Simulation summary

The removal of one surface atom as GaCl3(g) on rearranged form of amorphous InGaZnO4 with OH, after replacing 5.2 OH per nm² by Cl (1.16 nm² cell) was studied in r2SCAN+rVV10 (remark: not checked against measurements; a rebuilt layer, which a real surface needn't reach; an upper bound; one patch of a glass that a learned potential made), where its minimum removal energy over the sites sampled, any ligands coming from the surface equals 4.81 eV.

One impact of a neutral 25 eV Ar atom on a-SiO2 (free OH areal density 1.4 nm⁻²) (incident along the normal, on a line that passes 1.52 Å from O 3.6 Å below the top and 1.12 Å from O 6.3 Å below the top, slab at 0 K) was studied in r2SCAN molecular dynamics (remark: not checked against measurements; one trajectory, not a mean; a learned potential made the glass), where its no. of slab bonds still broken at the end equals 0.00.

a single W adatom on a pseudomorphic W monolayer on Ru(0001) was studied in r2SCAN+rVV10 (remark: the added element's arrangement is assumed), where its shortest distance to an W atom at the most stable adsorption site equals 2.47 Å, its h_ad at the global-minimum site (zero at the clean surface's outermost atom) equals 1.88 Å, its Bader charge at the preferred adsorption site equals -0.07 e and its absolute value of the Hirshfeld-projected spin moment on the adatom, most stable site equals 0.00 Bohr magnetons.

Ti(Hf) in o-HfO2 [Pca21, no. 29] (net magnetization 1 μB (q = +1), 0 μB (q = 0)) was studied in hybrid DFT (HSE06) (remark: the same atoms are lower as another defect; such energies were too low in their lab check), where its vertical luminescence energy for conduction-band electron capture, initial defect charge +1 equals 4.07 eV and its E_opt (vertical), hole photoionization to the valence band from charge +1 equals 2.02 eV.